Calculated properties

We ran LDA on Be2IrTi [Fm-3m] and found that its E_f is -0.56 eV/atom. We ran r2SCAN+rVV10 on ordered Hg0.5Cd0.5Te [P-4m2] and found that its E_f is -0.33 eV/atom. When Rh2GaScO6 [R3] is calculated with r2SCAN, the E_f is -1.86 eV/atom. We ran r2SCAN on Ta4Co25 [I-43m] and found that its E_f is -0.05 eV/atom. We ran r2SCAN on Pd3Te4 [Fd-3m] (no spin) and found that its E_f is -0.34 eV/atom. We ran rev-vdW-DF2 on BS [C2/m] and found that its E_f is -0.46 eV/atom. When ordered Sn0.5Si0.5 [P6_3mc] is calculated with r2SCAN+rVV10, the E_f is 0.16 eV/atom. When CuNi2Ra2 [P-3m1] is calculated with r2SCAN, the E_f is 0.07 eV/atom.